According to r²SCAN, Au₂In₂BiSb (space group P4̄m2) has a lattice constant a of 4.815 Å and a lattice constant c of 6.667 Å.

According to MACE-MPA-0+D3(BJ) (machine-learned potential), Li4HfTi3Rh4Pb4 (space group P-43m) has a shear modulus (Hill average) of 51.76 GPa, a Young's modulus (Hill average) of 138.9 GPa, a highest zone-centre vibration of the computed cell of 433.8 cm⁻¹, an energy of mixing from LiHfRhPb and LiTiRhPb in the F-43m structure of 2.845 meV/atom, a Poisson's ratio (Hill average) of 0.342 and a longitudinal speed of sound in a polycrystal of 4.556 km/s.

According to GGA-PBEsol, a (101̄0) surface slab of Fe₃Sn (thickness ≈ 9 Å, Ga substituted for the outermost Sn) has a mean distance to the nearest neighbour of 2.414 Å, a height between the outermost atoms of 7.407 Å and a distance from a replaced site to the nearest atom of the rest of the film of 2.543 Å.

At the GGA-PBEsol level, the (110) surface of Ba3LaAg4 (space group P4/mmm) (5.6 Å film) shows a work function of 2.43 eV.